Simulation summary

According to r2SCAN+rVV10 with HSE06 band edges, Fm-3m Pb(100) on P42/mnm ZnF2(100) (remark: this method failed a lab check: a barrier's change between two metals on one substrate) has an electron injection barrier of 0.438 eV and a hole injection barrier of 5.72 eV.

According to r2SCAN+rVV10 with HSE06 band edges, Pm-3n Nb3Ge(100) on Cmce Ta3I7(001) (remark: this method failed a lab check: a barrier's change between two metals on one substrate) has an electron injection barrier of 0.506 eV and a hole injection barrier of 0.736 eV.

At the r2SCAN meta-GGA level, a (01-12) slab of BaMgO2 (barium magnesium oxide) in P3_121 shows a semilocal ionization energy of 5.20 eV and an electron affinity (semilocal DFT) of 1.42 eV.

At the r2SCAN meta-GGA level, NiVTe2 (nickel vanadium telluride) in Pmna shows a ρ of 6.57 g cm⁻³, an energy relative to the most stable decomposition products of 14 meV per atom, a crystal binding energy relative to isolated atoms of 3.88 eV atom⁻¹ and a density of states at the Fermi energy of 0.18 per eV per atom.